Calculated properties

formula & space group & functional & remark & result \\
\hline
MnPd9Sn2 & P4/mmm & DFT (r2SCAN) & metallic, and in good metals electrons carry most of the heat & bulk over shear modulus 3.26; longitudinal sound speed 4.57 km/s; transverse sound speed 2.13 km/s; mean sound speed 2.40 km/s; Debye temperature 286 K; minimum lattice thermal conductivity 0.79 W/(m K) \\
TiTaPt6 & P4/mmm & r2SCAN + SOC & - & orbital moments (spins along c, Ti) 0.021 μB; orbital moments (spins along c, Ta) -0.035 μB; orbital moments (spins along a, Ti) 0.024 μB; orbital moments (spins along a, Ta) -0.038 μB \\
Pm$_2$TlLiS$_4$ & Cmcm & r2SCAN+rVV10 & - & energy of formation -1.87 eV per atom \\
NiTiB$_4$ & P6/mmm & DFT (r2SCAN) & - & field gradient Vzz (Ti) 3.04 ×10²¹ V/m²; field gradient's asymmetry (Ti) 0.00; quadrupole coupling size (Ti) 18.1 MHz; highest NQR line (Ti) 3.89 MHz; field gradient Vzz (Ni) 4.21 ×10²¹ V/m²; field gradient's asymmetry (Ni) 0.00 \\
Sn$_3$Sc$_2$Y$_3$ & P6$_3$/mcm & DFT (r2SCAN) & - & magnetisation 0.040 T; spin polarisation at Fermi level 18 % \\
CsK2Ga9 & I-4m2 & DFT (r2SCAN) & - & electrons per atom (filled shells, Ga 4p) 2.2; band centre from the valence band top (filled shells, Ga 4p) -3.14 eV \\
GaAu$_3$Cu$_6$ & P2$_1$/m & DFT (r2SCAN) & - & states at the Fermi level per eV per atom of its element (Cu 3d) 0.10; states at the Fermi level per eV per atom of its element (Au 5d) 0.083; states at the Fermi level per eV per atom of its element (Ga 4s) 0.12; states at the Fermi level per eV per atom of its element (Ga 4p) 0.46 \\
GdPoI & Pmmn & r2SCAN+rVV10 & - & electron mass within layers 1.2 m_e; electron density of states mass 2.1 m_e; effective density of conduction states at 300 K 7.6e+19 per cm³; distance to the next conduction band of its spin 0.00 eV; hole mass 0.56 m_e; hole mass within layers 0.38 m_e \\
Co$_3$Ti$_2$Ge$_2$ & R3m & DFT (r2SCAN) & - & colour CIELAB (L*) 78; colour CIELAB (a*) -1; colour CIELAB (b*) -1; colour CIELAB (C*) 2 \\
PuIn$_2$CsI$_6$ & P1 & r2SCAN+rVV10 & - & electron mass (along a) 38 m_e \\
InZrPt$_2$ & P6$_3$/mmc & DFT (r2SCAN) & - & interband ε2 (0.5 eV) 18; interband ε2 (0.75 eV) 9.6; interband ε2 (1 eV) 16; interband ε2 (1.25 eV) 22; interband ε2 (1.5 eV) 12; interband ε2 (2 eV) 8.8 \\
CrMn2Ru3 & C2/c & DFT (r2SCAN) & - & mean Bader charge (Cr) 0.70 e; mean Bader charge (Mn) 0.54 e; mean Bader charge (Ru) -0.59 e \\